Computed values

According to r2SCAN meta-GGA, Al<sub>2</sub>Ca<sub>2</sub>InPt<sub>5</sub> (P4/mbm, tetragonal) has a field gradient Vzz (Ca) of -0.75 ×10²¹ V/m², a field gradient's asymmetry (Ca) of 0.86, a quadrupole coupling size (Ca) of 0.739 MHz, a highest NQR line (Ca) of 0.146 MHz, a field gradient Vzz (In) of 2.36 ×10²¹ V/m² and a field gradient's asymmetry (In) of 0.00.

At the r2SCAN meta-GGA level, HfSn (P2<sub>1</sub>3, cubic) shows a field gradient Vzz (Hf) of 6.95 ×10²¹ V/m², a field gradient's asymmetry (Hf) of 0.00, a quadrupole coupling size (Hf) of 566 MHz, a highest NQR line (Hf) of 121 MHz, a field gradient Vzz (Sn) of -11.9 ×10²¹ V/m² and a field gradient's asymmetry (Sn) of 0.00.

According to r2SCAN+rVV10, AsCsTl (C2/m, monoclinic) has a field gradient Vzz (Cs) of 4.88 ×10²¹ V/m², a field gradient's asymmetry (Cs) of 0.09, a quadrupole coupling size (Cs) of 0.405 MHz, a highest NQR line (Cs) of 0.087 MHz, a field gradient Vzz (Tl) of 23.2 ×10²¹ V/m² and a field gradient's asymmetry (Tl) of 0.43.

According to r2SCAN+U, Rb3MnO3 (P21/c) has a field gradient Vzz (Mn) of 3.97 ×10²¹ V/m², a field gradient's asymmetry (Mn) of 0.24, a quadrupole coupling size (Mn) of 31.7 MHz and a highest NQR line (Mn) of 9.39 MHz.

At the r2SCAN meta-GGA level, In<sub>8</sub>PdY<sub>2</sub> (P4/mmm, tetragonal) shows a field gradient Vzz (Y) of -0.34 ×10²¹ V/m² and a field gradient's asymmetry (Y) of 0.00.

At the r2SCAN meta-GGA level, Al<sub>2</sub>CaLa<sub>4</sub> (R-3m, rhombohedral) shows a field gradient Vzz (Ca) of -0.16 ×10²¹ V/m², a field gradient's asymmetry (Ca) of 0.00, a quadrupole coupling size (Ca) of 0.162 MHz, a highest NQR line (Ca) of 0.035 MHz, a field gradient Vzz (Al) of -0.16 ×10²¹ V/m² and a field gradient's asymmetry (Al) of 0.00.

At the r2SCAN meta-GGA level, C<sub>2</sub>CoN<sub>7</sub>Sr<sub>6</sub> (P2<sub>1</sub>2<sub>1</sub>2, orthorhombic) shows a field gradient Vzz (Co) of 1.40 ×10²¹ V/m², a field gradient's asymmetry (Co) of 0.35, a quadrupole coupling size (Co) of 14.2 MHz, a highest NQR line (Co) of 3.01 MHz, a field gradient Vzz (C) of -3.80 ×10²¹ V/m² and a field gradient's asymmetry (C) of 0.06.

At the r2SCAN meta-GGA level, HfPd2Zn3 (P4mm) shows a field gradient Vzz (Hf) of 2.76 ×10²¹ V/m², a field gradient's asymmetry (Hf) of 0.00, a quadrupole coupling size (Hf) of 225 MHz and a highest NQR line (Hf) of 48.1 MHz.

At the r2SCAN meta-GGA level, CuSb<sub>4</sub>Sc<sub>2</sub> (P-4m2, tetragonal) shows a field gradient Vzz (Sc) of 0.19 ×10²¹ V/m², a field gradient's asymmetry (Sc) of 0.28, a quadrupole coupling size (Sc) of 1.03 MHz, a highest NQR line (Sc) of 0.220 MHz, a field gradient Vzz (Cu) of 0.91 ×10²¹ V/m² and a field gradient's asymmetry (Cu) of 0.00.

According to r2SCAN+rVV10, Br<sub>6</sub>Cs<sub>3</sub>In (P4<sub>2</sub>/m, tetragonal) has a field gradient Vzz (In) of -2.26 ×10²¹ V/m², a field gradient's asymmetry (In) of 0.19, a quadrupole coupling size (In) of 42.2 MHz and a highest NQR line (In) of 7.01 MHz.

According to r2SCAN+U+rVV10, Cl<sub>4</sub>MnTl<sub>2</sub> (P2<sub>1</sub>/m, monoclinic) has a field gradient Vzz (Mn) of -1.21 ×10²¹ V/m², a field gradient's asymmetry (Mn) of 0.44, a quadrupole coupling size (Mn) of 9.65 MHz and a highest NQR line (Mn) of 2.80 MHz.

According to r2SCAN meta-GGA, AsAuSb<sub>2</sub> (Pmm2, orthorhombic) has a field gradient Vzz (As) of -1.97 ×10²¹ V/m², a field gradient's asymmetry (As) of 0.67, a quadrupole coupling size (As) of 14.8 MHz and a highest NQR line (As) of 7.96 MHz.

According to r2SCAN+rVV10, C<sub>14</sub>H<sub>23</sub>NOSi (P-1, triclinic) has a field gradient Vzz (N) of -8.35 ×10²¹ V/m², a field gradient's asymmetry (N) of 0.07, a quadrupole coupling size (N) of 4.13 MHz, a highest NQR line (N) of 3.17 MHz, a field gradient Vzz (Si) of 5.41 ×10²¹ V/m² and a field gradient's asymmetry (Si) of 0.09.

According to r2SCAN meta-GGA, Ag<sub>3</sub>AuBa<sub>2</sub>Zn<sub>4</sub> (P-4m2, tetragonal) has a field gradient Vzz (Ba) of 2.02 ×10²¹ V/m², a field gradient's asymmetry (Ba) of 0.91, a quadrupole coupling size (Ba) of 11.5 MHz and a highest NQR line (Ba) of 6.51 MHz.

According to r2SCAN+rVV10, Cl<sub>6</sub>CsNbRb (P-31c, trigonal) has a field gradient Vzz (Cs) of 6.28 ×10²¹ V/m², a field gradient's asymmetry (Cs) of 0.18, a quadrupole coupling size (Cs) of 0.521 MHz, a highest NQR line (Cs) of 0.111 MHz, a field gradient Vzz (Rb) of 2.55 ×10²¹ V/m² and a field gradient's asymmetry (Rb) of 0.10.

At the r2SCAN meta-GGA level, GaO<sub>3</sub>Rh (R-3, rhombohedral) shows a field gradient Vzz (O) of -6.57 ×10²¹ V/m², a field gradient's asymmetry (O) of 0.39, a quadrupole coupling size (O) of 4.07 MHz and a highest NQR line (O) of 1.18 MHz.